Cu₂HgTe₂ (No. 59) was studied in PBEsol, where its average volume per atom equals 21.3 Å^3/atom.
Within GAM, rutile-type iridium oxide is found to have a density of states within about 0.2 eV of the Fermi energy of 0.559 states/eV per atom.
Within TASK, CsPbAlCl₆ (No. 149) is found to have an effective mass of electrons of 2.03 m_e.
Within PBEsol, Fr₆H₂BrCl₃ (No. 8) (biaxially strained by -3% in the (100) plane) is found to have an average volume per atom of 39.6 Å^3/atom.
ScAgSn₂ (No. 123) was studied in PBEsol, where its density of states within about 0.2 eV of the Fermi energy equals 0.482 states/eV per atom, its GH equals 23.15 GPa, its Young's modulus E in the Hill approximation equals 63.41 GPa, its stiffness matrix element C11 equals 101.7 GPa, its stiffness matrix element C12 equals 80.53 GPa and its stiffness matrix element C13 equals 59.05 GPa.
InAl5AsSb5 (P3m1) (at 1.5 GPa) was studied in PET-OMat-S+D3(BJ) (machine-learned potential), where its average volume per atom equals 28.3 Å^3/atom.
NbGaF6 (P312) was studied in r2SCAN (remark: doubtful: it relaxed to a cell whose proportions differ from the given one's by over 8%), where its effective mass of electrons equals 5.27 m_e.
Al₅N₄P (No. 119) was studied in r2SCAN, where its formation energy from the elements equals -1.25 eV/atom.
Within r2SCAN, MgTeO₄ (No. 82) (in the MgSeO₄ lattice) is found to have a calculated band gap Eg of 3.68 eV.
wurtzite gallium phosphide (under 2 GPa) was studied in r2SCAN+D4, where its lowest q = 0 optical phonon frequency ν_opt (minus sign if imaginary) equals 78.74 1/cm, its mean high-frequency relative permittivity equals 9.070 and its static refractive index n(0) averaged over directions equals 3.012. As measured, GaP (F-43m) at ambient pressure has an electronic permittivity of 9.1 (300 K). As measured, GaP (zinc blende, F-43m) at ambient pressure has a refractive index of 3.452 (at 545 nm).
Si2S3O (C2) was studied in r2SCAN+D3(BJ)-ATM, where its highest phonon frequency at q = 0 for the cell used in the calculation equals 964.1 1/cm and its ΔE_mix vs. I4̄2d SiS₂ and I4̄2d SiO₂ equals 74.21 meV per atom.
Within PET-MAD-S 1.6 (machine-learned potential), Ta₂NbSi (No. 40) (biaxially strained by +0.5% in the (010) plane) is found to have an average volume per atom of 16.8 Å^3/atom.
Within HLE17, ordered Rb₂S₀.₅Se₀.₅ (No. 166) is found to have an effective mass of electrons of 0.41 m_e.
Within PBEsol, Ag₂CaCl₄ (No. 12) is found to have a formation energy from the elements of -1.29 eV/atom.
Ga₂Al₂As₃Sb (No. 5) was studied in PBEsol (remark: doubtful), where its static dielectric constant ε0 equals 14.4.
Cu₂ZnSnSe₄ (CZTSe) (No. 121) (biaxially strained by -2% in the (110) plane) was studied in r2SCAN, where its lowest q = 0 optical phonon frequency ν_opt (minus sign if imaginary) equals 55.98 1/cm.